| formula | symmetry | method | net spin moment [Bohr magnetons per atom] |
|---|---|---|---|
| Zn11Mn3 | No. 65 | r²SCAN | 0.00 |